{"compound": "1L-MoxW1−xTe2 (x = 0.25)/1L-bismuth selenide", "method": "r2SCAN+rVV10 with HSE06 band edges", "remark": "unreliable, as it has next to no gap", "conduction band discontinuity ΔEc (positive if higher in the top layer) [eV]": 1.790}
{"compound": "1L-GeBi2Te4/1L-platinum diselenide", "method": "r2SCAN+rVV10 with HSE06 band edges", "conduction band discontinuity ΔEc (positive if higher in the top layer) [eV]": -0.761}
{"compound": "1L-PtTeS/1L-platinum ditelluride", "method": "r2SCAN+rVV10 with HSE06 band edges", "remark": "unreliable, as it has next to no gap; this method missed its lab check", "conduction band discontinuity ΔEc (positive if higher in the top layer) [eV]": -0.562}
{"compound": "BiClTe on HfNCl", "method": "r2SCAN+rVV10 with HSE06 band edges", "conduction band discontinuity ΔEc (positive if higher in the top layer) [eV]": -0.425}
{"compound": "1L-tin monosulfide/1L-BiClTe", "method": "r2SCAN+rVV10 with HSE06 band edges", "conduction band discontinuity ΔEc (positive if higher in the top layer) [eV]": 1.548}
{"compound": "BiTeBr on phosphorene", "method": "r2SCAN+rVV10 with HSE06 band edges", "remark": "unreliable, as it has next to no gap", "conduction band discontinuity ΔEc (positive if higher in the top layer) [eV]": -1.814}
{"compound": "1L-SnSb2Te4/1L-Bi2Te2S", "method": "r2SCAN+rVV10 with HSE06 band edges", "remark": "unreliable, as it has next to no gap", "conduction band discontinuity ΔEc (positive if higher in the top layer) [eV]": 0.531}
{"compound": "1L-BiBrTe/1L-MoTeSe", "method": "r2SCAN+rVV10 with HSE06 band edges", "conduction band discontinuity ΔEc (positive if higher in the top layer) [eV]": -0.460}
{"compound": "1L-lead iodide/1L-GeBi2Te4", "method": "r2SCAN+rVV10 with HSE06 band edges", "conduction band discontinuity ΔEc (positive if higher in the top layer) [eV]": 0.436}
{"compound": "1L-MgAl2Se4/1L-bismuth selenide", "method": "r2SCAN+rVV10 with HSE06 band edges", "remark": "unreliable, as it has next to no gap", "conduction band discontinuity ΔEc (positive if higher in the top layer) [eV]": 2.193}
{"compound": "1L-MoxW1−xSe2 (x = 0.5)/1L-BiITe", "method": "r2SCAN+rVV10 with HSE06 band edges", "conduction band discontinuity ΔEc (positive if higher in the top layer) [eV]": 1.054}
{"compound": "1L-MoSi2N4/1L-lead iodide", "method": "r2SCAN+rVV10 with HSE06 band edges", "conduction band discontinuity ΔEc (positive if higher in the top layer) [eV]": 0.747}
{"compound": "1L-tin diselenide/1L-bismuth tellurochloride", "method": "r2SCAN+rVV10 with HSE06 band edges", "conduction band discontinuity ΔEc (positive if higher in the top layer) [eV]": 0.789}
{"compound": "1L-Bi2Te2Se/1L-hafnium nitride bromide", "method": "r2SCAN+rVV10 with HSE06 band edges", "conduction band discontinuity ΔEc (positive if higher in the top layer) [eV]": -1.040}
{"compound": "Bi2Te2Se on antimonene", "method": "r2SCAN+rVV10 with HSE06 band edges", "remark": "unreliable, as it has next to no gap", "conduction band discontinuity ΔEc (positive if higher in the top layer) [eV]": -1.618}
{"compound": "1L-PtSTe/1L-phosphorene", "method": "r2SCAN+rVV10 with HSE06 band edges", "conduction band discontinuity ΔEc (positive if higher in the top layer) [eV]": -0.027}
{"compound": "MoSi2N4 on Bi2Te2Se", "method": "r2SCAN+rVV10 with HSE06 band edges", "conduction band discontinuity ΔEc (positive if higher in the top layer) [eV]": 1.466}
{"compound": "1L-lead iodide/1L-PtSeTe", "method": "r2SCAN+rVV10 with HSE06 band edges", "conduction band discontinuity ΔEc (positive if higher in the top layer) [eV]": -0.626}
{"compound": "1L-gallium selenide/1L-bismuth selenide", "method": "r2SCAN+rVV10 with HSE06 band edges", "conduction band discontinuity ΔEc (positive if higher in the top layer) [eV]": 2.096}
{"compound": "1L-MoSeTe/1L-BiClTe", "method": "r2SCAN+rVV10 with HSE06 band edges", "conduction band discontinuity ΔEc (positive if higher in the top layer) [eV]": 1.115}
{"compound": "1L-ZrSeS/1L-bismuth telluride", "method": "r2SCAN+rVV10 with HSE06 band edges", "conduction band discontinuity ΔEc (positive if higher in the top layer) [eV]": 0.352}
{"compound": "1L-molybdenum sulfide selenide/1L-bismuth selenide", "method": "r2SCAN+rVV10 with HSE06 band edges", "conduction band discontinuity ΔEc (positive if higher in the top layer) [eV]": 1.116}
{"compound": "1L-lead iodide/1L-zirconium disulfide", "method": "r2SCAN+rVV10 with HSE06 band edges", "conduction band discontinuity ΔEc (positive if higher in the top layer) [eV]": 0.692}
{"compound": "PbBi2Te4 on PtSTe", "method": "r2SCAN+rVV10 with HSE06 band edges", "remark": "unreliable, as it has next to no gap", "conduction band discontinuity ΔEc (positive if higher in the top layer) [eV]": -1.256}
{"compound": "1L-MoSi2N4/1L-BiClTe", "method": "r2SCAN+rVV10 with HSE06 band edges", "conduction band discontinuity ΔEc (positive if higher in the top layer) [eV]": 0.932}
{"compound": "PbI2 on Mo0.5W0.5Te2", "method": "r2SCAN+rVV10 with HSE06 band edges", "conduction band discontinuity ΔEc (positive if higher in the top layer) [eV]": -0.693}
{"compound": "Bi2Te2Se on HfSeS", "method": "r2SCAN+rVV10 with HSE06 band edges", "conduction band discontinuity ΔEc (positive if higher in the top layer) [eV]": -0.407}
{"compound": "1L-PtSeS/1L-bismuth oxybromide", "method": "r2SCAN+rVV10 with HSE06 band edges", "conduction band discontinuity ΔEc (positive if higher in the top layer) [eV]": 0.309}
{"compound": "1L-tin monosulfide/1L-PbBi2Te4", "method": "r2SCAN+rVV10 with HSE06 band edges", "remark": "unreliable, as it has next to no gap", "conduction band discontinuity ΔEc (positive if higher in the top layer) [eV]": 1.989}
{"compound": "Bi2Se3 on PbI2", "method": "r2SCAN+rVV10 with HSE06 band edges", "conduction band discontinuity ΔEc (positive if higher in the top layer) [eV]": -1.141}
{"compound": "1L-germanium selenide/1L-PbBi2Te4", "method": "r2SCAN+rVV10 with HSE06 band edges", "remark": "unreliable, as it has next to no gap", "conduction band discontinuity ΔEc (positive if higher in the top layer) [eV]": 1.855}
{"compound": "1L-lead iodide/1L-BiITe", "method": "r2SCAN+rVV10 with HSE06 band edges", "conduction band discontinuity ΔEc (positive if higher in the top layer) [eV]": 0.404}